{"formula": "a-HfO₂ surface covered with fluorine at 6.7 atoms/nm²", "case": "reaction F* + HfCp(NMe2)3 → NMe2* + Hf(C5H5)F(NMe2)2 (HfCp(NMe2)3 = (cyclopentadienyl)tris(dimethylamido)hafnium), lateral cell area: 1.19 nm²", "xc": "r2SCAN+rVV10", "remark": "one patch of a glass that a learned potential made; the slab has a lower form", "length of the new N-Hf bond in the product [Å]": 2.01}
{"formula": "pristine (100) surface of TiN", "case": "reaction RuCpEt(CO)2 → Ru(C5H5)(CO)2* + Et* (RuCpEt(CO)2 = dicarbonyl(cyclopentadienyl)(ethyl)ruthenium) at a full inhibitor layer of acetic acid (bound by AcOH → C2H3O2* + ½ H2; 5.6 per nm²), lateral cell area: 1.78 nm²", "xc": "optB88-vdW//r2SCAN+rVV10", "remark": "not checked against measurements; an unconfirmed saddle", "transition-state energy (relative to the separated reactants) [eV]": 1.85, "activation barrier (from the adsorbed state) [eV]": 2.44, "shift of the transition-state energy by the inhibitor (inhibited less uninhibited surface, each at its best site) [eV]": 2.14}
{"formula": "amorphous SiO2 with 4.1 OH per nm²", "case": "reaction O-H* + Y(MeCp)3 → O-Y(MeCp)2* + MeCpH (Y(MeCp)3 = tris(methylcyclopentadienyl)yttrium) at a full inhibitor layer of (dimethylamino)trimethylsilane (bound by SiMe3(NMe2) + H* → SiC3H9* + C2H7N; 2.8 per nm²), less one molecule per cell,, 1.45 nm² cell, gas at 10 Pa", "xc": "transition-state theory on optB88-vdW//r2SCAN+rVV10", "remark": "not checked against measurements; one patch of a glass that a learned potential made; the slab has a lower form; with estimated vibrations", "log10 of the net rate per site in s⁻¹, ignoring competing reactions (150 °C)": 1.8, "log10 of the net rate per site in s⁻¹, ignoring competing reactions (250 °C)": 1.0, "log10 of the net rate per site in s⁻¹, ignoring competing reactions (350 °C)": 0.3}